First-principles data

[PET-OMat-S (machine-learned potential)] bismuth(III) sulfide (Bi2S3) [R-3m, rhombohedral]: formation energy = 0.3 eV per atom [expt.: Bi2S3 (bismuthinite, Pnma): formation enthalpy = -143.1 kJ/mol]
[DFT-PBE] Na2CuClBr2 [P3m1, trigonal]: formation energy = -1.2 eV per atom
[PBE+D3(BJ)] ZrWSe2Te2 [P2/m, monoclinic]: formation energy = -0.6 eV per atom
[DFT-PBEsol] D019 Ti3Sn [P63/mmc, hexagonal]: formation energy = -0.4 eV per atom
[RPBE] PbAl2HfO6 [R32, rhombohedral] (remark: doubtful: it includes the strain energy of another functional's geometry): formation energy = -2.3 eV per atom
[PET-OMAD-S (machine-learned potential)] Cu3Se2Te [P3m1]: formation energy = -0.1 eV per atom
[DFT-r2SCAN] LiAsSe2 [C2/m], started as P-1 (remark: doubtful: it includes the strain energy of another functional's geometry): formation energy = -0.6 eV per atom
[DFT-PBE] Nd4Fe16B3C [P-6m2, hexagonal]: formation energy = -0.1 eV per atom
[DFT-PBEsol] CdSiN2 [P-6m2, hexagonal]: formation energy = 0.6 eV per atom
[RPBE] Ir4SiGe [P-6m2]: formation energy = -0.1 eV per atom
[PET-OMat-S (machine-learned potential)] lead(II) bromide (PbBr2), nanosheet: formation energy = -1.1 eV per atom
[DFT-PBE] Ge3Si5 [R3m, rhombohedral]: formation energy = 0.0 eV per atom